DFT results

Crystal  Case  Method  Remark  Result
the gas-phase dissociative ionization e⁻ + CH2CHO → CH2=C=O + H⁺ + 2 e⁻  parent molecule: vinoxy radical  ωB97M-V//ωB97X-D3(BJ)  not checked against measurements  thermochemical threshold energy at 0 K 14.94 eV
amorphous InGaZnO_x (In/Ga/Zn molar ratio 5/1/3)  Zn atom (bonded to 5 O; 2.63 Å from the defect) at interstitial H (charge -1; as a hydroxyl; nearest metals Ga at 2.4 Å, Ga at 2.6 Å, Zn at 2.6 Å, In at 2.7 Å and In at 2.8 Å)  HSE06 on r2SCAN geometries  such values missed their lab check; a learned potential made the glass; it may ionize in a larger cell; metals trap two of the electrons, and in HSE06 such forms are almost never as stable as charge +1; includes a lasting rearrangement of the glass  quadrupole coupling C_Q of ⁶⁷Zn -12.0 MHz